DFT results

Compound & Space group & Method & Atomic volume [Å^3/atom] \\
\hline
Li2Po & Fm-3m & r2SCAN+rVV10 & 24.8 \\
K2BiScSe4 & P2/m & r2SCAN+rVV10 & 27.9 \\